TaN(100) (cubic, clean, distorted), S atom (bonded to H and C, and to Ta of the surface) of intact adsorbed BuSH, θ = 0.65 nm⁻² by PBEsol ΔSCF on r²SCAN+rVV10 geometries (remark: its lab check passed, but had no case like this; the thin slab distorts; the surface is metastable, as it has a lower form; the slab is probably too thin, so it may be 0.4 eV off) → core-level S 2p3/2 binding energy (from the Fermi level, calibrated to one measured line) 164.39 eV
wurtzite AlN (space group P63mc), Zr on Al's site next to a vacancy of N, charge -1, spin 1/2, about Cs symmetry, nucleus: Al with 3 N at 1.92 to 1.95 Å, 2.85 Å from the atom with the most spin, mean of 2 alike by PBEsol on HSE06 geometries (remark: the isotropic part lacks core polarization) → isotropic ²⁷Al hyperfine coupling a 187 MHz, axial ²⁷Al hyperfine coupling b (A∥ = a + 2b) 12.5 MHz
α-cristobalite SiO₂(101) surface with 2.4 OSi(CH3)3 and 2.4 OH groups per nm², C atom (in a molecule with no bond to the surface; bonded to N and 2 C; C-N 1.35 Å, C-C 1.40 to 1.41 Å) of intact adsorbed benzotriazole, θ = 0.61 nm⁻² by r²SCAN ΔSCF on r²SCAN+rVV10 geometries (remark: not checked against measurements; one of several forms of this termination) → core-level C 1s binding-energy shift (relative to C bonded to N and 2 C in gaseous benzotriazole, 1.36, 1.39 and 1.41 Å from its heavy neighbours) -0.80 eV, initial-state part of the C 1s shift (relative to C bonded to N and 2 C in gaseous benzotriazole, 1.36, 1.39 and 1.41 Å from its heavy neighbours) 0.03 eV, final-state (screening) part of the C 1s shift (relative to C bonded to N and 2 C in gaseous benzotriazole, 1.36, 1.39 and 1.41 Å from its heavy neighbours) -0.83 eV
single-atom Ni on H-saturated diamond(111) (one H per top-layer C) by PBEsol (remark: the same calculation in r2SCAN+rVV10 missed its lab check on metal adatoms; it has partly or wholly broken a bond of the surface) → adsorption energy from the free atom (negative if bound) -1.539 eV
bare bixbyite Sc2O3(111), reaction Sc* + 3 CH3OH(g) → Sc vacancy holding 3 H + Sc(OCH3)3(g) at a top Sc atom (originally bonded to 5 O), 1.67 nm² cell by ωB97M-V//r²SCAN+rVV10 (remark: r2SCAN+rVV10 missed its lab check on which materials etch) → overall reaction energy per atom removed 1.50 eV
Nb (space group Im-3m), Mo on Nb's site by RPBE (remark: the same calculation in PBEsol missed its lab check) → relaxation volume -2.9 Å³, slope of the formation energy with tensile biaxial strain in the (110) plane 15 meV/%, slope of the formation energy with tensile strain under uniaxial stress along [100] 9 meV/%
zinc-blende gallium arsenide (space group F4̄3m), S–O complex (S_As–O_As), charge +1, spin 1/2, about Cs symmetry, nucleus: As with 4 Ga at 2.43 to 2.46 Å, 6.19 Å from the atom with the most spin by PBEsol on HSE06 geometries (remark: this charge is never the stable one) → quadrupole coupling eQVzz/h of ⁷⁵As 20.6 MHz, net spin on the atom (in its Voronoi cell) 0.013 electrons
amorphous indium gallium zinc oxide with an atomic ratio of In:Ga:Zn = 5:1:3, In atom (bonded to 5 O and 1 H; to 5 O without the defect; 1.93 Å from the defect) at an O vacancy with one H 3.7 Å away (charge +1; as H on metal; the missing O was bonded to 3 In and 1 Zn; the metals nearest to the vacant site are Zn at 1.6 Å, In at 2.1 Å, In at 2.6 Å, Zn at 3.0 Å and In at 3.0 Å) by LAK on r²SCAN geometries (remark: such values missed their lab check, which had only other elements; a learned potential made the glass) → quadrupole coupling C_Q of ¹¹⁵In 126 MHz